Computed values

Al3 Pd3 Sc2 [#115] (biaxially strained by +2.25% in the (001) plane, cell otherwise fixed) was studied in DFT-PBEsol, where its density of electronic states g(E) within roughly 0.2 eV on either side of the Fermi level equals 0.770 states/eV per atom, its strain-induced change in total energy equals 13.08 meV/atom and its mean in-plane stress (negative in compression) equals 5.401 GPa. Cl1 P1 Si1 [#1] ([001] axis strained by +1.6%, remaining dimensions unchanged) was studied in HSE06@PBE, where its theoretical Eg (direct) equals 1.476 eV. Be1 Hg2 S1 Te2 [#44] was studied in SevenNet-0 (machine-learned potential) (remark: doubtful: it relaxed to a cell whose proportions differ from the given one's by over 8%; without LO-TO splitting), where its top zone-centre optical mode equals 444 cm^-1. Within DFT-PBE, Ag5 Cr4 In1 [#123] is found to have an E_form of 0.39 eV/atom.